Computed values

crystal  symmetry  system  method  remark  result
C$_{6}$H$_{16}$B$_{2}$Cl$_{4}$N$_{2}$  P$\bar{1}$  ε$_{biax}$ = +4.5% in the (001) plane  rVV10  -  V/N 10.3 Å³/atom
C$_{3}$GeSi$_{3}$Sn  P3m1  ε_[0001] = -2%, uniaxial  DFT (PBEsol)  doubtful  strain energy 4.094 meV atom⁻¹
KO$_{6}$Pb$_{2}$Sc  P4/mmm  at 6 GPa  AM05  -  DOS near E$_{F}$ (about ±0.2 eV) 0.120 states/eV per atom
Al$_{3}$CuPt$_{4}$  P2/m  fixed Ag$_{4}$CuAl$_{3}$ cell  DFT (PBEsol)  -  Debye temperature (elastic) 254.3 K